Simulation summary

Q: What does r2SCAN ΔSCF on r2SCAN+rVV10 geometries give for a surface Al atom (bonded to 3 N and O, and to F of the adsorbate; 1.6 Å below the adsorbate-free surface's top heavy atom) beside intact adsorbed WF6 on AlN(10$\bar{1}$0) surface with every topmost Al capped by one OH and every topmost N by one H (surface coverage 1.08 nm⁻²) (remark: its lab check passed, but had no case like this; the surface is metastable, as it has a lower form; partly dissociated, with a bond stretched by over 18%; its calibration, in a metal, may not carry over; at best metastable, as a reacted form is lower; a bond of the surface opens)?
A: The Al 2p3/2 core ionization energy (relative to the vacuum level of the surface with no adsorbate, calibrated using one experimental peak) is 79.26 eV.